Calculated properties

Compound & System & Method & Remark & Result \\
\hline
loss of one H atom from adsorbed CH$_3$CHCHC to the Al/Ru-terminated RuAl(110) surface, leaving CH$_3$CCHC* and H* & - & harmonic transition-state theory on rev-vdW-DF2 & this method missed its lab check on barriers & log10 k$_f$(200 °C) in s⁻¹ 6.7; log10 k$_f$(300 °C) in s⁻¹ 7.7; log10 k$_f$(400 °C) in s⁻¹ 8.4; lg(k$_{rev}$/s⁻¹) at 300 °C, site-normalised, unit coverages 7.3 \\
reaction Zr(CH3O)(MeCp)2(CH3)* → Zr(cyclo[C(CH3)CHCCHCH])(CH3O)(MeCp)(CH3)* + H* on Al-terminated D023-ZrAl3(110) & - & harmonic transition-state theory on rev-vdW-DF2 & this method missed its lab check on barriers & log10 k$_f$(200 °C) in s⁻¹ 5.1; log10 k$_f$(300 °C) in s⁻¹ 6.5; log10 k$_f$(400 °C) in s⁻¹ 7.5; lg(k$_{rev}$/s⁻¹) at 300 °C, site-normalised, unit coverages 2.1; reactive sticking coefficient at 300 °C (log10) -2.7 \\
H$_2$* → 2 H* over hfac-covered Ru(0001) at an hfac density of 1.9 nm⁻² & 1.59 nm² cell, hfac: hexafluoroacetylacetonate & harmonic transition-state theory on rev-vdW-DF2 & this method missed its lab check on clean surfaces' barriers & log10 k$_f$(200 °C) in s⁻¹ 13.0; log10 k$_f$(300 °C) in s⁻¹ 13.1; log10 k$_f$(400 °C) in s⁻¹ 13.1; lg(k$_{rev}$/s⁻¹) at 300 °C, site-normalised, unit coverages 5.7; log10 of the reactive sticking probability at 300 °C, assuming no blocking by the layer 0.0 \\
the reaction Al(CH3)3* → Al(CH3)2* + CH3* on Mo(321) precovered with 7.2 CH3 per nm² & 1.11 nm² cell & harmonic transition-state theory on RPBE//rev-vdW-DF2 & it may split as it lands; the saddle has no imaginary mode on a rigid slab; the layer rearranges into a higher form than its reference, and a lower one may exist; the search may have missed a lower arrangement of the layer; may be too fast, as any rise to the separated fragments isn't counted; the reactant is unbound in this method, so this means little & log10 k$_f$(200 °C) in s⁻¹ -11.8; log10 k$_f$(300 °C) in s⁻¹ -8.1; log10 k$_f$(400 °C) in s⁻¹ -5.5 \\
bond-breaking step CH$_3$CH(CH$_3$)OH* → CH$_3$CH(CH$_2$)OH* + H* on chlorine-precovered iridium (111), 7.8 Cl nm⁻² & lateral cell area: 1.03 nm² & harmonic transition-state theory on optB88-vdW//rev-vdW-DF2 & the same calculation in rev-vdW-DF2 missed its lab check on clean surfaces' barriers; the layer rearranges into a higher form than its reference, and a lower one may exist; the search may have missed a lower arrangement of the layer; may be too fast, as any rise to the separated fragments isn't counted & log10 k$_f$(200 °C) in s⁻¹ 1.2; log10 k$_f$(300 °C) in s⁻¹ 3.1; log10 k$_f$(400 °C) in s⁻¹ 4.5; log10 of the reactive sticking probability at 300 °C, assuming no blocking by the layer -9.4 \\
decomposition of adsorbed CH$_3$N(CH$_3$)CH$_2$CHN(CH$_3$)CH$_3$ to adsorbed CH$_3$N(CH$_3$)CH$_2$CH and adsorbed N(CH$_3$)$_2$ on Co/Si-terminated CoSi$_2$(110) & - & harmonic transition-state theory on RPBE//rev-vdW-DF2 & - & log10 k$_f$(200 °C) in s⁻¹ 5.1; log10 k$_f$(300 °C) in s⁻¹ 6.6; log10 k$_f$(400 °C) in s⁻¹ 7.7; lg(k$_{rev}$/s⁻¹) at 300 °C, site-normalised, unit coverages -2.8 \\
reaction NiCl* → Ni* + Cl* on Ni/Si-terminated NiSi(010) (axes b < a < c) & - & harmonic transition-state theory on RPBE//rev-vdW-DF2 & the saddle has no imaginary mode on a rigid slab; the saddle is mainly another motion than the bond's breaking & log10 k$_f$(200 °C) in s⁻¹ 11.0; log10 k$_f$(300 °C) in s⁻¹ 11.2; log10 k$_f$(400 °C) in s⁻¹ 11.4; lg(k$_{rev}$/s⁻¹) at 300 °C, site-normalised, unit coverages 9.6 \\
CH$_3$CH$_2$OH* → CH$_2$CH$_2$OH* + H* on Pt(111) & - & harmonic transition-state theory on RPBE//rev-vdW-DF2 & the reactant is unbound in this method, so this means little & log10 k$_f$(200 °C) in s⁻¹ 2.1; log10 k$_f$(300 °C) in s⁻¹ 3.8; log10 k$_f$(400 °C) in s⁻¹ 5.0 \\
the reaction CH3NCH* → CH3N* + CH* on Al-terminated Ni2Al3(10-11) & - & harmonic transition-state theory on RPBE//rev-vdW-DF2 & - & log10 k$_f$(200 °C) in s⁻¹ -0.7; log10 k$_f$(300 °C) in s⁻¹ 1.9; log10 k$_f$(400 °C) in s⁻¹ 3.8; lg(k$_{rev}$/s⁻¹) at 300 °C, site-normalised, unit coverages -9.3 \\
the reaction CH3NHCH2CH2N(CH3)CH3* → CH3N(CH3)CH2CH2NCH3* + H* on Al-terminated NiAl(100) & - & harmonic transition-state theory on RPBE//rev-vdW-DF2 & - & log10 k$_f$(200 °C) in s⁻¹ 7.3; log10 k$_f$(300 °C) in s⁻¹ 8.4; log10 k$_f$(400 °C) in s⁻¹ 9.3; lg(k$_{rev}$/s⁻¹) at 300 °C, site-normalised, unit coverages 1.9; reactive sticking coefficient at 300 °C (log10) -6.9 \\
MoOCl$_4$(ads) → MoOCl$_3$(ads) + Cl(ads) on MoSi$_2$(112) (tetragonal, Si termination, I precoverage 5.6 nm⁻²) & lateral cell area: 1.24 nm² & harmonic transition-state theory on rev-vdW-DF2 & this method missed its lab check on clean surfaces' barriers; the surface itself rearranges; the layer rearranges into a higher form than its reference, and a lower one may exist; the search may have missed a lower arrangement of the layer; may be too fast, as any rise to the separated fragments isn't counted & log10 k$_f$(200 °C) in s⁻¹ 9.9; log10 k$_f$(300 °C) in s⁻¹ 10.4; log10 k$_f$(400 °C) in s⁻¹ 10.8 \\
the reaction CHCHCCHCHCHCO* → CHCHCCHCHCHC* + O* on Rh(100) & - & harmonic transition-state theory on optB88-vdW//rev-vdW-DF2 & the same calculation in rev-vdW-DF2 missed its lab check on barriers & log10 k$_f$(200 °C) in s⁻¹ -2.3; log10 k$_f$(300 °C) in s⁻¹ 0.3; log10 k$_f$(400 °C) in s⁻¹ 2.2; lg(k$_{rev}$/s⁻¹) at 300 °C, site-normalised, unit coverages 2.1 \\
reaction HfCp2N* → HfCp2* + N* on Hf/N-terminated HfN(100) & - & harmonic transition-state theory on rev-vdW-DF2 & this method missed its lab check on barriers; an adsorbate's ring lies on the surface, and has nearly left its metal; the barrier may be far too high, as the path may not begin at the reactant's lowest pose & log10 k$_f$(200 °C) in s⁻¹ -16.9; log10 k$_f$(300 °C) in s⁻¹ -11.8; log10 k$_f$(400 °C) in s⁻¹ -8.2 \\